Computed values

[one-shot HSE06 on r2SCAN+rVV10 orbitals and geometries] a free-standing (112) film of 8 cation layers cut from tetragonal (P42/nmc) Hf0.5Zr0.5O2, indexed on a 3.6 × 3.6 × 5.2 Å cell, Hf and Zr in alternate planes, with 1 × (O replaced by NH) on each face per 37 Å² cell (remark: not checked against measurements): E_rel of the parent crystal (reference: bulk monoclinic P21/c) = 125.9 meV per cation
[PBEsol on r2SCAN+rVV10 geometries] a free-standing (101) film of 8 cation layers cut from polar orthorhombic (Pca21) ZrO2, polar axis c, with 1 × (O replaced by 2 Cl) on each face per 37 Å² cell, faces named by its polarization as cut (remark: not checked against measurements): E_rel of the parent crystal (reference: bulk monoclinic P21/c) = 52.3 meV per cation
[r2SCAN+rVV10] free-standing HfO2 slab (parent phase: tetragonal P42/nmc, orientation: (110), cation layers: 4), indexed with a = 3.6 Å, b = 3.6 Å, c = 5.2 Å, no adsorbates, symmetry imposed (remark: not checked against measurements): E_rel of the parent crystal (reference: bulk monoclinic P21/c) = 127.8 meV per cation